Simulation summary

compound	space group	theory	result	experimental value
monoclinic NaMn2Br6	C2/m	DFT-PBE	volumetric mass density 3.84 g/cc; decomposition energy (negative if stable) 7 meV per atom; cohesion energy 2.81 eV per atom	-
orthorhombic Rb2Fe3S4	Ibam	DFT (r2SCAN)	volumetric mass density 3.76 g/cc; decomposition energy (negative if stable) -2 meV per atom; cohesion energy 3.98 eV per atom	-
monoclinic VTeS	P2_1/m	DFT (r2SCAN)	volumetric mass density 4.90 g/cc; decomposition energy (negative if stable) 105 meV per atom; cohesion energy 4.09 eV per atom; total DOS at the Fermi energy 0.39 per eV per atom	-
monoclinic RbBeSb	C2/m	r2SCAN+rVV10	volumetric mass density 3.87 g/cc; decomposition energy (negative if stable) 31 meV per atom; cohesion energy 2.85 eV per atom	-
monoclinic (Se2S6)(I2)	C2/c	r2SCAN+rVV10	volumetric mass density 3.20 g/cc; cohesion energy 2.64 eV per atom	-
orthorhombic Cs2HfS3	Cmcm	DFT (r2SCAN)	volumetric mass density 4.44 g/cc; decomposition energy (negative if stable) -79 meV per atom; cohesion energy 4.54 eV per atom	-
CsIrSe2	P-3m1	DFT (r2SCAN)	volumetric mass density 7.76 g/cc; decomposition energy (negative if stable) 27 meV per atom; cohesion energy 3.93 eV per atom	-
monoclinic KBF2(OH)2	Cc	r2SCAN+rVV10	volumetric mass density 2.27 g/cc; decomposition energy (negative if stable) 21 meV per atom; cohesion energy 4.69 eV per atom	-
hexagonal RbScSe2	P6_3/mmc	r2SCAN+rVV10	volumetric mass density 4.42 g/cc; decomposition energy (negative if stable) -64 meV per atom; cohesion energy 4.48 eV per atom	-
orthorhombic LaY2Ge6	Imma	DFT (r2SCAN)	volumetric mass density 6.26 g/cc; decomposition energy (negative if stable) 51 meV per atom; cohesion energy 4.60 eV per atom; total DOS at the Fermi energy 0.39 per eV per atom	-
triclinic chlorine monoxide (ClO)	P-1	r2SCAN+D4	volumetric mass density 2.17 g/cc	-
triclinic TiICl2	P1	r2SCAN+U	volumetric mass density 3.21 g/cc; decomposition energy (negative if stable) 14 meV per atom	-
hexagonal scandium monoselenide (ScSe)	P6_3/mmc	DFT (r2SCAN)	volumetric mass density 4.98 g/cc; decomposition energy (negative if stable) 26 meV per atom; cohesion energy 5.09 eV per atom; total DOS at the Fermi energy 0.58 per eV per atom	-
triclinic Fe2ScNbO6	P1	r2SCAN+U	volumetric mass density 5.03 g/cc; decomposition energy (negative if stable) 25 meV per atom	-
defect chalcopyrite zinc selenogallate	-	DFT-PBE	volumetric mass density 4.93 g/cc; decomposition energy (negative if stable) -24 meV per atom; cohesion energy 3.05 eV per atom	density = 5.21 g/cm³ (defect chalcopyrite, structure assignment uncertain)
La2Ce2O7	Fd-3m	DFT (r2SCAN)	volumetric mass density 6.36 g/cc; decomposition energy (negative if stable) 15 meV per atom; cohesion energy 6.93 eV per atom	-
monoclinic cadmium pyroborate (Cd2B2O5)	Pc	DFT (r2SCAN)	volumetric mass density 5.31 g/cc; decomposition energy (negative if stable) 6 meV per atom; cohesion energy 5.24 eV per atom	-
YMnCo4	F-43m	DFT (r2SCAN)	volumetric mass density 7.53 g/cc; cohesion energy 4.50 eV per atom; total DOS at the Fermi energy 1.107 per eV per atom	-
BiCdO2Br	P21/m	DFT (r2SCAN)	volumetric mass density 7.10 g/cc; decomposition energy (negative if stable) -31 meV per atom; cohesion energy 3.35 eV per atom	-
trigonal Lu2BiO2	P-3m1	hybrid DFT (HSE06)	volumetric mass density 10.66 g/cc; decomposition energy (negative if stable) 104 meV per atom	-
tetragonal BeMnGeTe4	I-4	r2SCAN+rVV10	volumetric mass density 5.27 g/cc; cohesion energy 3.33 eV per atom	-
orthorhombic InCr2TaO8	Imm2	DFT (r2SCAN)	volumetric mass density 6.71 g/cc; decomposition energy (negative if stable) 120 meV per atom; cohesion energy 5.63 eV per atom; total DOS at the Fermi energy 0.16 per eV per atom	-
hexagonal Ni4AlSi	P-6m2	DFT (r2SCAN)	volumetric mass density 7.33 g/cc; decomposition energy (negative if stable) 53 meV per atom; cohesion energy 4.95 eV per atom; total DOS at the Fermi energy 0.54 per eV per atom	-
tetragonal PbNd2O2	I4/mmm	DFT (r2SCAN)	volumetric mass density 7.62 g/cc; decomposition energy (negative if stable) -33 meV per atom; total DOS at the Fermi energy 0.33 per eV per atom	-
tetragonal Tl2RuCl6	I4/mmm	r2SCAN+rVV10	volumetric mass density 5.31 g/cc; decomposition energy (negative if stable) -48 meV per atom; cohesion energy 3.21 eV per atom	-
monoclinic LiRhCl4	P2/c	DFT (r2SCAN)	volumetric mass density 3.40 g/cc; decomposition energy (negative if stable) 69 meV per atom; cohesion energy 3.24 eV per atom	-
cubic ReCo2Be20	Fd-3m	DFT (r2SCAN)	volumetric mass density 4.08 g/cc; decomposition energy (negative if stable) 14 meV per atom; cohesion energy 4.17 eV per atom; total DOS at the Fermi energy 0.24 per eV per atom	-
rhombohedral Cs2MgSn3O8	R-3m	DFT (r2SCAN)	volumetric mass density 5.28 g/cc; decomposition energy (negative if stable) -31 meV per atom; cohesion energy 4.55 eV per atom	-
tetragonal UIr2Ge2	P4/nmm	DFT (r2SCAN)	volumetric mass density 14.21 g/cc; decomposition energy (negative if stable) -16 meV per atom; cohesion energy 6.14 eV per atom; total DOS at the Fermi energy 0.65 per eV per atom	-
Sr2Fe2O5	Ima2	DFT-PBE	volumetric mass density 4.92 g/cc; decomposition energy (negative if stable) -20 meV per atom; cohesion energy 5.23 eV per atom	-
tetragonal SrCoO2	I-42d	DFT (r2SCAN)	volumetric mass density 5.36 g/cc; cohesion energy 5.03 eV per atom	-
α-diarsenic tritelluride	-	DFT (r2SCAN)	volumetric mass density 5.74 g/cc; cohesion energy 2.51 eV per atom	density = 6.25 g/cm³ (monoclinic), cohesive energy = 2.64 eV per atom (heats of formation)